First-principles data

heavily iodine-doped ZnO (P63mc, 6.25% of the oxygen replaced, 2.6×10²¹ dopant atoms/cm³), periodic charge-neutral doping, pristine r2SCAN lattice constants, SOC not included by HSE06 on r²SCAN geometries (remark: this method missed its lab check) → absorption-edge blueshift of the pristine host in the rigid-band approximation (RBA) at equivalent electron doping 1.999 eV, optical effective mass of the undoped host in the rigid-band approximation at the same electron concentration 0.550 m_0, unscreened intraband plasma energy ħω_p of the dopant-free host with the Fermi level rigidly shifted to the same electron density 2.57 eV
HfSi [Pnma], Si on Hf's site by PBEsol + defect scattering theory (remark: not checked against measurements; only the initial slope, as a whole at.% may add far less; spin-orbit coupling would change it) → direction-averaged residual resistivity per atomic percent in the dilute limit 51.5 μΩ cm per at.%
a-SiO2/a-InGaZnO4 interface with a nearby oxygen vacancy, d = 5.6 Å from interface 1 into a-SiO2, local coordination 2 × Si by DFT-HSE06 (remark: one site in one model; one charge is only metastable; not converged with the cell's size; this method missed its lab check) → trap energy ET − EV for the +2/+1 transition, with respect to the a-InGaZnO4 valence band 3.46 eV, depth of the (+2/+1) defect level below the conduction band edge of amorphous InGaZnO4 -0.83 eV, trap energy ET − EV for the +2/+1 transition, with respect to the a-SiO2 valence band 4.21 eV, depth of the (+2/+1) defect level below the conduction band edge of amorphous SiO2 3.26 eV, trap energy ET − EV for the +1/0 transition, with respect to the a-InGaZnO4 valence band 3.64 eV, depth of the (+1/0) defect level below the conduction band edge of amorphous InGaZnO4 -1.02 eV
reaction Ti(N(CH3)2)2(NH2)* → Ti(N(CH3)2)2* + NH2* on N/Ti-terminated TiN(100) by r²SCAN+rVV10//rev-vdW-DF2 (remark: the same calculation in rev-vdW-DF2 missed its lab check) → energy barrier for the surface reaction from the adsorbed initial state 1.34 eV